Computed values

We ran PBE0 on interstitial Li in monoclinic HfO2 in P21/c and found that its metastable (1+/0) thermodynamic transition level above the valence band edge is 5.83 eV.